| Crystal | Symmetry | System | Functional | Remark | Result |
|---|---|---|---|---|---|
| PtAl2 | Fm-3m | Ag on Pt's site, rich limits set by the pure elements or spontaneous vacancies, ignoring other compounds | PBEsol on r²SCAN geometries | not checked against measurements | solution energy (Pt-rich, Ag from bulk Ag) 2.41 eV; solution energy (Al-rich, Ag from bulk Ag) -0.18 eV |
| WSi2 | I4/mmm | Rh on Si's site | RPBE on r²SCAN geometries | not checked against measurements; may not be converged with the cell's size | solution energy (against bulk Rh and bulk Si) 1.91 eV |
| Nb4N3 | I4/mmm | F trapped at a vacancy of N, the lowest of the inequivalent N sites, F next to 6 Nb, including the vacancy's formation, F taken from HF with release of H2, removed N referred to the pure element | r2SCAN | not checked against measurements | solution energy (without zero-point energy) 3.18 eV; solution energy (with zero-point energy) 3.11 eV |
| Mo₂C (dimolybdenum carbide) | Pbcn, orthorhombic | titanium in an interstitial position | PBEsol on r²SCAN geometries | not checked against measurements | solution energy (against bulk Ti) 4.13 eV |